- ZrTa2C3 (P-3m1): rev-vdW-DF2 density of states within about 0.4 eV of the Fermi level 0.285 states/eV per atom
- vacancy-ordered double perovskite Cs2PdBr6 (Fm-3m): r²SCAN volume 34.7 Å³ per atom
- InScN2 (P3m1), ε_biax = +1% in the (0001) plane: GGA-PBE (remark: doubtful) hole mass (harmonic mean over directions) 1.372 m_e
- Zr2Rh2BiSb (R3m), uniaxial strain ε = +0.5% along [0001]: MACE-MPA-0 (machine-learned potential) volume 21.6 Å³ per atom
- MoReTe4 (P-3m1): GGA-PBE (remark: doubtful: it includes the strain energy of another functional's geometry) formation energy 0.10 eV per atom
- As4SeS (Pc), under 2 GPa: rev-vdW-DF2 volume 20.9 Å³ per atom
- YInSnMoS8 (I-4m2): GGA-PBEsol volume 24.7 Å³ per atom
- wolframite-type ScNbO4: r²SCAN (remark: doubtful) shortest distance from O to its first shell of neighbours 1.882 Å
- GaAl5N5P (P3m1): HSE03 calculated band gap 0.00 eV
- InBNP (P3m1): GGA-PBEsol density 5.166 g/cm³, mean distance to the nearest neighbour 1.815 Å, lattice constant a 3.340 Å, lattice constant c 5.677 Å, mean distance from the In site to its 3 nearest neighbours 2.137 Å
- Li2H2PCl (Amm2): PBE+D3(BJ) density of states within about 0.2 eV of the Fermi level 0.093 states/eV per atom
- ZrTi5N6 (C2/m): GGA-PBE lattice constant a 15.83 Å, lattice constant b 3.051 Å, lattice constant c 5.284 Å, density 5.720 g/cm³, mean distance to the nearest neighbour 2.122 Å, β of the conventional cell 109.4 °
- HoCrB4 (Pbam): GGA-PBE volume 9.7 Å³ per atom
- Rb3K3Cu2O2 (P-4m2): SevenNet-0 (machine-learned potential) bulk modulus 19 GPa
- Cu5NiSn2 (Amm2), at 10 GPa: GGA-PBEsol longest distance from Cu to its first shell of neighbours 2.828 Å, change in volume -6.026 %
- MgZn3O4 (P3m1), ε_biax = -1% in the (0001) plane: GGA-PBEsol (remark: doubtful) mean electronic relative permittivity 4.475
- Ga2PAs (P3m1): revPBE volume 23.1 Å³ per atom
- Mn2FeNi (P4/mmm): WC density of states within about 0.2 eV of the Fermi level 0.994 states/eV per atom, spin polarisation near the Fermi level 35.17 %, largest spin moment on one atom 3.369 μB
- Ru3Co (Pmm2), fixed Ru3Ir cell: vdW-DF2 (remark: doubtful) mean Fermi velocity 3.006 10⁵ m/s
- SrSnO2 (P4mm): GGA-PBEsol (remark: doubtful) hole mass (harmonic mean over directions) 0.654 m_e
- gamma-MoC (P-6m2): r²SCAN volume 10.3 Å³ per atom
- Sc2In (P63/mmc), +1% biaxial strain in the (11-20) plane: GGA-PBEsol strain normal to the (11-20) plane -0.720 %
- 2H-SiGe, ε_biax = +2.4% in the (11-20) plane: Tersoff (force field) volume 22.0 Å³ per atom
- Zn4Ta2O9 (P-3c1), +2% biaxial strain in the (10-10) plane: LDA mean electron effective mass 0.49 electron masses